DFT results

According to ωB97M-V//ωB97X-D3(BJ), gaseous Zr(OMe)4(SMe2) (name: (dimethyl sulfide)tetramethoxozirconium) has a contribution of sulfur 3p atomic orbitals to the molecular orbital that loses an electron on vertical ionization of 51 %, a contribution of oxygen 2p atomic orbitals to the molecular orbital that loses an electron on vertical ionization of 32 %, a contribution of hydrogen 1s atomic orbitals to the molecular orbital that loses an electron on vertical ionization of 11 % and a r.m.s. radius of the orbital that loses an electron on vertical ionisation of 2.3 angstrom.